Simulation summary

With r2SCAN+D3(BJ)-ATM, we obtain for BeRbK3As2 (R3m, no. 160) an energy of formation of -0.55 eV per atom.